Computed values

DFT-HSE06 predicts that Ge3Te2Se in P-3m1, No. 164 has a calculated band gap of 0.42 eV.

DFT-r2SCAN predicts that L10 NiCu has a bulk modulus of 193 GPa.

r²SCAN+rVV10 gives Na2Al2SnAs4 in P-421m, No. 113 a density of 4.04 g/cm³, an energy above competing phases of 75 meV/atom and a cohesive energy of 3.28 eV/atom.

DFT-HSE06 predicts that Ta2Co2AlSb in I-42d, No. 122 has a calculated band gap of 1.37 eV.

DFT-HSE06 gives RbKSn2O3 in R-3m, No. 166 a calculated least direct gap of 1.69 eV and a calculated band gap with spin-orbit coupling of 1.59 eV.

DFT-HSE06 predicts that BiO(HCO3) in C2/m, No. 12 has a calculated band gap of 4.51 eV.

DFT-r2SCAN predicts that barium bismuth titanate in Cc, No. 9 has a density of 7.41 g/cm³, an energy above competing phases of 13 meV/atom and a cohesive energy of 5.53 eV/atom. Experiment gives BaBi4Ti4O15 (bismuth layer structure) a density of 7.473 g/cm³ (theoretical (X-ray) density).

r²SCAN+rVV10 predicts that AgInTeS in I212121 has a net moment of 0.00 μB/atom.